Q: What does r²SCAN+rVV10 give for Tl2AgI3 (space group R-3) (remark: without LO-TO splitting)?
A: The highest phonon wavenumber at q = 0 (without LO–TO splitting) is 131 1/cm.

Q: What does r²SCAN+U give for V4O3F9 (space group C2) (remark: has imaginary modes; without LO-TO splitting)?
A: The highest phonon wavenumber at q = 0 (without LO–TO splitting) is 860 1/cm.

Task: estimate the r²SCAN+U result for NaGe2VO6 (space group C2/c) (remark: without LO-TO splitting).
Answer: highest phonon wavenumber at q = 0 (without LO–TO splitting) 907 1/cm

Q: What does r²SCAN+rVV10 give for BaNaP (space group P-62m) (remark: without LO-TO splitting)?
A: The highest phonon wavenumber at q = 0 (without LO–TO splitting) is 215 1/cm.

Q: What does r2SCAN give for GaPd2Zr2Sb (space group I-42d) (remark: without LO-TO splitting)?
A: The highest phonon wavenumber at q = 0 (without LO–TO splitting) is 226 1/cm.

Task: estimate the r2SCAN result for Ba3In2TeO9 (space group P-3m1) (remark: has imaginary modes; without LO-TO splitting).
Answer: highest phonon wavenumber at q = 0 (without LO–TO splitting) 752 1/cm

Task: estimate the r²SCAN+rVV10 result for Mg(NH3)2Cl2 (space group Imma) (remark: without LO-TO splitting).
Answer: highest phonon wavenumber at q = 0 (without LO–TO splitting) 3520 1/cm

Q: What does r²SCAN+U+rVV10 give for Mn(H2PO4)2·2H2O (space group P2_1/c) (remark: without LO-TO splitting)?
A: The highest phonon wavenumber at q = 0 (without LO–TO splitting) is 3387 1/cm.

Q: What does r²SCAN+U give for FeNbF6 (space group P-1) (remark: without LO-TO splitting)?
A: The highest phonon wavenumber at q = 0 (without LO–TO splitting) is 627 1/cm.

Q: What does r2SCAN give for Pd5B2 (space group C2/c) (remark: without LO-TO splitting)?
A: The highest phonon wavenumber at q = 0 (without LO–TO splitting) is 541 1/cm.

Q: What does r²SCAN+U give for FeCo5S8 (space group F-43m) (remark: without LO-TO splitting)?
A: The highest phonon wavenumber at q = 0 (without LO–TO splitting) is 408 1/cm.

Task: estimate the r2SCAN result for ScY2N3 (space group Immm) (remark: has imaginary modes; without LO-TO splitting).
Answer: highest phonon wavenumber at q = 0 (without LO–TO splitting) 537 1/cm